First-principles data

Task: estimate the rev-vdW-DF2 result for the band of the Hf-Cl stretch of Cl bonded to Hf (one mode per cell) at the reacting site after the step O-HfCl3* + H2O → O-HfCl2(OH)* + HCl (earlier: HfCl4 binds at O-H and loses Cl as HCl) on hydroxylated α-cristobalite SiO2(101) (single silanols, 4.9 OH/nm²) (A_cell = 1.6 nm²) (remark: the product may have lower forms).
Answer: d_avg of the bonds involved in the stretching mode 2.344 Å